Compound	Symmetry	Case	Method	Remark	Result	expt.
Mg2Ge2As3P	C2	(310) surface	r2SCAN	-	γ$_{surf}$ 0.77 J m⁻²	-
monoclinic Hf$_{2}$Nb$_{2}$C$_{3}$	C2/m, no. 12	-	PBEsol	-	calculated band gap 0.00 eV	-
InNbO3	Fd-3m	(331) surface	r2SCAN	perhaps lowered by a distortion	γ$_{surf}$ 0.73 J m⁻²	-
rhombohedral Sc$_{3}$TiO$_{6}$	R$\bar{3}$, no. 148	-	r2SCAN+rVV10	-	average volume per atom 11.6 Å3/atom	-
Cu2TcCl6	R-3	-	r2SCAN+rVV10	-	largest site-resolved magnetic moment 1.92 μ_B; magnetic polarization J 0.00 T; energy of the lowest non-ferromagnetic order relative to the ferromagnetic state -19 meV per magnetic atom	-
rhombohedral CoNiSi$_{4}$	R$\bar{3}$m, no. 166	-	r2SCAN	-	net magnetic moment μ 0.00 μ_B/atom	-
monoclinic Nb$_{2}$Te$_{2}$S	P2$_{1}$/m, no. 11	-	r2SCAN+rVV10	-	shear modulus μ 40 GPa; elastic modulus (E) 100 GPa	-
tetragonal Ag$_{2}$BeSnTe$_{4}$	I$\bar{4}$2m, no. 121	(101) surface plane	r2SCAN+rVV10	perhaps lowered by a distortion	γ$_{surf}$ 0.42 J m⁻²	-
orthorhombic BaCu$_{2}$In$_{5}$	Immm, no. 71	(100) surface plane	r2SCAN	-	work function φ 3.89 eV	-
tetragonal Rh$_{2}$TaGa	I4/mmm, no. 139	(110) surface plane	r2SCAN	-	γ$_{surf}$ 2.47 J m⁻²	-
orthorhombic LiSi$_{2}$N$_{3}$	Cmc2$_{1}$, no. 36	-	r2SCAN+rVV10	-	shear modulus μ 132 GPa; elastic modulus (E) 314 GPa	-
triclinic Cu$_{4}$O(PO$_{4}$)$_{2}$	P$\bar{1}$, no. 2	-	r2SCAN	-	calculated band gap 1.31 eV	-
Gd3Si2O8Br	Pnma	-	r2SCAN	-	weighted surface energy of the Wulff shape 1.00 J m⁻²; area fraction of the dominant facet family in the Wulff shape 32 %; equilibrium morphology flatness 1.07; elongation of the Wulff polyhedron 1.04; particle sphericity from the Wulff construction 0.909; formation energy of a 5 nm nanoparticle -3.272 eV atom⁻¹	-
Sr3Au8Sn3	Pnnm	-	HSE06	-	calculated band gap 0.00 eV	-
trigonal Li$_{3}$Ni$_{4}$Sn$_{2}$	P$\bar{3}$m1, no. 164	-	r2SCAN	the magnetic order is undecided	net magnetic moment μ 0.05 μ_B/atom	-
monoclinic K$_{2}$Cd$_{2}$O$_{3}$	P2$_{1}$/c, no. 14	-	HSE06	-	calculated band gap 1.93 eV	-
orthorhombic LaMg$_{3}$Ru	Pnma, no. 62	-	r2SCAN	-	E$_{f}$ -0.16 eV atom⁻¹	-
Co2ErSi2	I4/mmm, #139	-	RPA on RPBE's orbitals, for r2SCAN's lowest face	-	surface energy in the random phase approximation 2.03 J m⁻²	-
monoclinic Bi$_{3}$InTa$_{4}$O$_{16}$	P2, no. 3	-	HSE06	-	calculated band gap 4.14 eV	-
In2SnTe	I-42d	Na on In's site	the study of a defect (r2SCAN+rVV10, against HSE06's band edges)	-	mid-gap defect formation energy in the most favourable chemical-potential limit 1.87 eV	-
orthorhombic Ni$_{3}$Si$_{2}$	Cmcm, no. 63	compare: mixture	RPBE	-	volume calculated with the RPBE functional 11.74 Å3/atom; RPBE enthalpy of formation ΔH$_{f}$ at 0 K -0.487 eV atom⁻¹	Ni3Si2 (orthorhombic, Cmc21): formation enthalpy -224 kJ/mol (298 K)
rhombohedral Sr$_{3}$Lu$_{4}$O$_{9}$	R$\bar{3}$, no. 148	-	r2SCAN+rVV10	-	net magnetic moment μ 0.00 μ_B/atom	-
monoclinic InGa$_{7}$N$_{8}$	Cm, no. 8	-	DD-RSH-CAM	-	bandgap calculated with the DD-RSH-CAM functional 3.11 eV	-
monoclinic Ga$_{2}$Ti$_{2}$O$_{7}$	P2$_{1}$/c, no. 14	-	r2SCAN	-	net magnetic moment μ 0.00 μ_B/atom	-